Simulation summary

crystal; space group; theory; result
PdPt2In2; C2/c; r2SCAN; "optical absorption per unit volume of a small spherical particle in water between 400 and 700 nm 21 μm²/μm³; optical absorption per unit volume of a small spherical particle in water between 700 and 1350 nm 5.0 μm²/μm³"
YMgPd₄; F-43m, #216; r2SCAN; "4d-projected local density of states at the Fermi level per eV per yttrium atom 0.32; 4d-projected local density of states at the Fermi level per eV per palladium atom 0.41"
BaPdAs; I4₁md, #109; r2SCAN+rVV10; V/N 25.4 Å³/atom
Zr₃Rh₅; Cmmm, #65; r2SCAN; "4d-projected local density of states at the Fermi level per eV per zirconium atom 0.25; 4d-projected local density of states at the Fermi level per eV per rhodium atom 0.39"
K₂NiO₂; I4/mmm, #139; r2SCAN+U; "modulus of elasticity in shear 16.3 GPa; tensile modulus 42.3 GPa; Poisson's ratio (μ) 0.29; theoretical density 2.85 g/cm³; hydrostatic bulk modulus 32.9 GPa; A^U 0.87"
Sc₅ZnAl₄; P4/mmm, #123; r2SCAN; "Bader partial charge averaged over Sc sites 1.31 e; Bader partial charge averaged over Zn sites -1.35 e; Bader partial charge averaged over Al sites -1.31 e"
inverse spinel MgIn₂O₄; Imma, #74; r2SCAN; "hole mass parallel to the c-axis 2.1 m0; hole eff. mass (b direction) 4.3 m0; a-axis hole effective mass 4.4 m0"
BH3Se; Pmc21; r2SCAN+rVV10; "hole mass parallel to the c-axis 0.97 m0; a-axis hole effective mass 1.9 m0; hole eff. mass (b direction) 5.1 m0"